Calculated properties

Within r2SCAN, monoclinic Sc2PtGe [No. 11] is found to have an EFG tensor eigenvalue Vzz for Pt of 34.2 ×10²¹ V/m² and an EFG asymmetry parameter η at the Pt site of 0.03.
Ag3MnF7 [Cm] was studied in r²SCAN+U, where its u_rms(Ag) along a at 298 K equals 0.125 Å, its rms displacement of Ag along the b axis at 298 K equals 0.136 Å, its r.m.s. amplitude of thermal vibration of Ag along the c-axis at T = 298 K equals 0.155 Å, its u_rms(Mn) along a at 298 K equals 0.109 Å, its rms displacement of Mn along the b axis at 298 K equals 0.107 Å and its r.m.s. amplitude of thermal vibration of Mn along the c-axis at T = 298 K equals 0.110 Å.
orthorhombic V6WFe [No. 38] was studied in r2SCAN, where its shear modulus μ equals 65.8 GPa.
Within r2SCAN, the 193Ir Mössbauer spectrum of Yb6IrO12 [R-3] is found to have an Ir Mössbauer ΔEQ of 1.36 mm/s, an EFG tensor eigenvalue Vzz for Ir of 8.82 ×10²¹ V/m² and an EFG asymmetry parameter η at the Ir site of 0.00.
orthorhombic VIrGa [No. 63] was studied in r2SCAN, where its EFG tensor eigenvalue Vzz for Ir equals -5.06 ×10²¹ V/m² and its EFG asymmetry parameter η at the Ir site equals 0.49.
orthorhombic Sc5Pt2Au [No. 55] was studied in r2SCAN, where its EFG tensor eigenvalue Vzz for Pt equals 31.3 ×10²¹ V/m², its EFG asymmetry parameter η at the Pt site equals 0.96, its EFG tensor eigenvalue Vzz for Au equals -20.5 ×10²¹ V/m², its EFG asymmetry parameter η at the Au site equals 0.43, its magnitude of CQ(Au) equals 272 MHz and its highest pure quadrupole resonance frequency of gold equals 140 MHz.
Within r²SCAN with HSE06 band edges, an O vacancy defect (Vac_O) in tetragonal NaLi3SiO4 [No. 88] (16f site at (0.1, 0.41, 0.45), most favorable growth conditions for the defect) (remark: further charges may be stable) is found to have an E_form at the VBM (q = +2) of -6.14 eV and an E_form at the VBM (q = 0) of 0.98 eV.
Within r2SCAN, shortite Na2Ca2(CO3)3 (at T = 300 K) is found to have a phonon thermal conductivity (κph) of 1.9 W/mK, a monoisotopic lattice thermal conductivity of 1.9 W/mK, a phonon thermal conductivity for a grain size of 100 nm of 1.7 W/mK and an anharmonic linewidth/frequency (heat-capacity-weighted, %) of 3.3.